## rutile SnO2, Pd atom occupying a Sn lattice site
HSE06 results
remark: a charge may not be stable
minimum stable charge state: -1 e

## zinc-blende InP, Nb atom occupying an In lattice site
DD-RSH-CAM results
minimum stable charge state: 0.00 e

## sapphire (Al2O3), interstitial Ar
r²SCAN with HSE06 band edges results
remark: the carriers may be the host's own; a lower state may be missing; a charge may not be stable; a further charge may be stable
minimum stable charge state: -2 e

## alpha-GeSe [Pnma], Ru on Ge's site
HSE06 results
remark: a charge may not be stable; a further charge may be stable
minimum stable charge state: -2 e

## hexagonal MoTe2, P atom occupying a Mo lattice site
DD-RSH-CAM results
remark: a charge may not be stable; this method missed its lab check
minimum stable charge state: -2 e

## zinc-blende GaAs [F-43m], Ru atom occupying a Ga lattice site
HSE06 results
remark: a charge may not be stable
minimum stable charge state: -1 e

## α-quartz GeO2 [P3121], Zr on Ge's site
HSE06 results
minimum stable charge state: 0.00 e

## α-GeTe [R3m], interstitial Ni
DD-RSH-CAM results
remark: a lower state may be missing; a further charge may be stable; this method missed its lab check
minimum stable charge state: 0.00 e

## beta-Si3N4 [P63/m], interstitial Cr
DD-RSH-CAM results
remark: a lower state may be missing; a further charge may be stable; the carriers may be the host's own; a charge may not be stable; this method missed its lab check
minimum stable charge state: -4 e

## GaAl7N8 [Cm], interstitial B, an ordered alloy
DD-RSH-CAM results
remark: a lower state may be missing; a charge may not be stable; this method missed its lab check
minimum stable charge state: -2 e

## ordered In0.125Al0.875N [Cm], interstitial W, an ordered alloy
HSE06 results
remark: a lower state may be missing; a further charge may be stable; this method missed its lab check
minimum stable charge state: 0.00 e

## zinc-blende InAs, Re atom occupying an In lattice site
HSE06 results
remark: this method missed its lab check
minimum stable charge state: 0.00 e